First-principles data

DFT-r2SCAN predicts that a (1 0 0)-oriented cubic PtGe32Si31 surface (P-43m) has a γ_surf of 1.28 J m⁻².
DFT-r2SCAN gives Pd7TlGe2 (C2/m) a theoretical density of 11.57 g/cm3, an energy above the convex hull of competing phases of 44 meV/atom, a cohesive energy of 4.23 eV/atom and a DOS at the Fermi level of 0.39 per eV per atom.
DFT-HSE06 gives orthorhombic ordered Cd0.8Zn0.2S (Cmc21) a theoretical minimum direct band gap of 2.37 eV.
DFT-r2SCAN gives monoclinic InMg2PN4 (Pc) a K0 of 154 GPa.
DFT-HSE06 predicts that Ti4CuN2 (Cmcm) has a theoretical bandgap energy of 0.00 eV.
DFT-r2SCAN gives orthorhombic Zr2HfN4 (Pnma) a volume of 12.0 Å3/atom.
DFT-r2SCAN predicts that TiNb6Mo3 (P21/m) has a net magnetization of 0.00 Bohr magnetons per atom.
r2SCAN+rVV10 predicts that monoclinic InCdAgS3 (Cm) has a theoretical density of 4.86 g/cm3, an energy above the convex hull of competing phases of 20 meV/atom and a cohesive energy of 3.34 eV/atom.